| formula | space group | functional | Se-site bond length averaged over the 6 nearest neighbours [angstrom] |
|---|---|---|---|
| In$_2$BiSbSe$_4$ | P2/m | DFT (r2SCAN) | 3.036 |
| InSbSe4 | C2/m | DFT (PBEsol) | 3.009 |
| MgZnPbSnSe$_4$ | P2/m | DFT (r2SCAN) | 2.890 |
| ordered Ba$_{0.5}$Sr$_{0.25}$Ca$_{0.25}$Se | P2/m | DFT (r2SCAN) | 3.193 |
| SrZnSeO$_5$ | C2/c | hybrid DFT (HSE06) | 1.802 |
| KNaYScSe$_4$ | P2/m | DFT (r2SCAN) | 2.992 |
| PbSn$_5$Se$_6$ | C2/m | DFT (r2SCAN) | 3.021 |